Calculated properties

crystal & symmetry & case & method & remark & result \\
\hline
gaseous Mg(OH)(OEt) & - & name: ethoxo(hydroxo)magnesium & G0W0@ωB97X-D3(BJ)//ωB97X-D3(BJ) & - & electron binding energy of occupied level 1, numbered downward from the highest with degenerate levels taken together 9.8 eV \\
Al1 N1 & - & defect pair of Y replacing Al and Mg replacing Al, charge 0, spin 1/2, about Cs symmetry, nucleus: Mg with 4 N at 1.98 to 2.12 Å, part of the defect, 2.12 Å from the atom with the most spin & HSE06 & - & ²⁵Mg NQCC 15.5 MHz; electric field gradient asymmetry parameter 0.29; ∫(ρ↑ − ρ↓) dV over the atom's Voronoi cell 0.001 electrons; s-projected spin magnetization within the atom's PAW sphere -0.002 electrons; N$_{d}$↑ − N$_{d}$↓ in the atom's PAW sphere 0.002 electrons \\
InP (F-43m) with Sc on 3.12% of the In sites (6.1×10²⁰ cm⁻³) & - & periodic array of neutral dopants, at the undoped r2SCAN+rVV10 lattice, no spin-orbit coupling & TASK on r2SCAN geometries & not checked against measurements & ratio of doped to pristine conduction band velocity where E$_{F}$ would lie with one electron per dopant, corrected for the array's zone folding 0.79; conduction-band spectral weight after unfolding, at the energy one electron per impurity atom would reach 79 %; site-projected CB weight on Sc (at the filling level for 1 electron/dopant) 15 %; percentage contribution of the replaced atom to the undoped conduction band, at the level it would fill to if each dopant gave one electron 1.7 % \\
4H-SiC & P6$_{3}$mc, no. 186 & Cl replacing C, 4H host, defect with charge +1 and Cs point-group symmetry & RPBE at r2SCAN's lattice & the ground state's spin is unsure & mean Cl–Si distance over 3 neighbors of the defect Cl atom in a 96-site cell with one k-point 2.308 Å \\
a-SiO_x with x = 1.75 (simulation cell: Si$_{40}$O$_{70}$) & - & reaction Si-Si + HCl → Si-Cl + H-Si of one molecule with one Si-Si bond, one 2.3 Å bond taken for a low-energy product, attacked Si (3 O and 1 Si neighbours) and leaving Si (3 O and 1 Si neighbours at 110°, 110° and 111° to the bond) & r2SCAN+rVV10 & this method missed its lab check on reaction energies; the glass is a bond-switching model & net reaction energy E$_{rxn}$ (reference: molecule in vacuum and empty glass matrix, negative values favorable) -0.97 eV \\
amorphous In-Ga-Zn-O (In:Ga:Zn = 3:2:1) & - & O atom (bonded to 1 In, 1 Ga and 1 Zn; 2.52 Å from the defect) at interstitial H (charge +1; as a hydroxyl; nearest metals Ga at 2.4 Å, Zn at 2.7 Å, In at 2.7 Å, Ga at 2.8 Å and In at 3.2 Å) & r2SCAN & such values missed their lab check; a learned potential made the glass & C_Q(¹⁷O) 4.89 MHz; quadrupolar asymmetry parameter η$_{Q}$ 0.84 \\
NH$_{2}$ adsorbed on Ru(10$\bar{1}$5) precovered with 1.2 dmbd per nm² & - & 1.69 nm² cell, dmbd: 2,3-dimethylbutadiene & rev-vdW-DF2 & - & closest N(ads)–Ru(surf) contact 2.10 Å; N-H bond length of the adsorbed species 1.02 Å \\
chlorine-passivated Si$_{0.5}$Ge$_{0.5}$(100)-2×1 surface with a single Cl bonded to every dimer atom & - & etch step (*Ge)2(*GeCl)SiCl + Cl2(g) → (*Ge)(*GeCl)SiCl2 + *GeCl (Cl2 breaking the Si-Ge back bond), cleavage of the 2.39 Å bond of the Si initially coordinated by Cl at 2.04 Å and Ge at 2.38, 2.39 and 2.46 Å, cell area 1.22 nm² & RPBE//r2SCAN+rVV10 & not checked against measurements; one random arrangement of the alloy & reaction energy from separated reactants to product -0.22 eV \\